Q: What does r2SCAN give for an O atom (bonded to 3 In and 1 Zn; 3.73 Å from the defect) at an O vacancy holding one H (charge +1; as H on metal; the missing O was bonded to 2 In and 2 Zn; nearest metals Zn at 1.8 Å, Zn at 2.0 Å, In at 2.1 Å, In at 3.0 Å and In at 3.7 Å) in amorphous In-Zn oxide (In:Zn = 2:1) (remark: such values missed their lab check; a learned potential made the glass; includes a lasting rearrangement of the glass; the sign means little, as η is near 1)?
A: The quadrupole coupling C_Q of ¹⁷O is -2.65 MHz and the field-gradient asymmetry η is 1.

Q: What does LAK on r²SCAN geometries give for an O atom (neighbours In at 2.05 Å (which has 7 O), In at 2.09 Å (5 O), Ga at 2.11 Å (5 O), In at 2.14 Å (5 O); 2.52 Å from the defect) at interstitial H (charge -1; as H on metal; nearest metals Ga at 1.6 Å, In at 2.1 Å, In at 2.6 Å, In at 3.2 Å and In at 3.5 Å) in amorphous In-Ga-O with In:Ga = 2:1 (remark: such values missed their lab check; a learned potential made the glass; usually not the lowest form at this charge)?
A: The quadrupole coupling C_Q of ¹⁷O is 2.04 MHz and the field-gradient asymmetry η is 0.42.